W on the Si site at the (114)[1-10] symmetric tilt grain boundary in C11b WSi$_{2}$, one antisite atom per 0.82 nm² | RPBE (remark: not checked against measurements) | E$_{seg}$ at the most stable segregation site, relative to a substitutional site in bulk WSi$_{2}$ (negative if bound): -2.93 eV
S substituting for Si at the coincidence interface of tetragonal WSi2(110) with Si-terminated 3C-SiC(111), substituting on the most compressed Si site, one solute atom per 0.71 nm², matched at 4:9 surface cells, rotated by 0.2°, SiC strained by -1.7% and -2.5% | r2SCAN meta-GGA (remark: not checked against measurements; an idealized interface, with no sites tried inside the SiC) | energy of the segregated solute minus that of the solute on a substitutional site in bulk WSi$_{2}$: -1.45 eV
As occupying Si sites at the coincidence-lattice interface of tetragonal WSi$_{2}$(110) against N-terminated TiN(111), substituting on the most compressed Si site, one solute atom per 0.71 nm², matched at 4:9 surface cells, rotated by 0.2°, TiN strained by 1.2% and 0.4% | r2SCAN meta-GGA (remark: not checked against measurements; an idealized interface, with no sites tried inside the TiN; the solute relaxes over 1 Å off that site) | energy of the segregated solute minus that of the solute on a substitutional site in bulk WSi$_{2}$: 0.98 eV